| compound | symmetry | method | result |
|---|---|---|---|
| Ag₄SrBaGe₂Si₂ | Amm2, No. 38 | HSE06 | electronic density of states near the Fermi level (within about 0.4 eV) 0.291 states/eV per atom; alloy formation enthalpy from the I4mm parent compounds SrAg₂GeSi and BaAg₂GeSi 4.415 meV per atom |
| Sn₂W₂SSe₇ | P3m1, No. 156 | r2SCAN+rVV10 | electronic density of states near the Fermi level (within about 0.4 eV) 0.165 states/eV per atom |
| Ir₁₀WTa | C2/m, No. 12 | AM05+SOC | electronic density of states near the Fermi level (within about 0.4 eV) 0.660 states/eV per atom |
| ordered Hf₀.₇₅Zr₁.₂₅Al | Cm, No. 8 | PBEsol | electronic density of states near the Fermi level (within about 0.4 eV) 0.797 states/eV per atom; Hill shear modulus 58.86 GPa; isotropic Young's modulus in the Voigt–Reuss–Hill (VRH) scheme 148.7 GPa; maximum zone-centre phonon frequency ω_max of the modelled cell 332.6 1/cm; alloy formation enthalpy from the P-62m parent compounds Zr₂Al and Hf₂Al 3.595 meV per atom; Poisson's ratio ν_H in the Hill approximation 0.264 |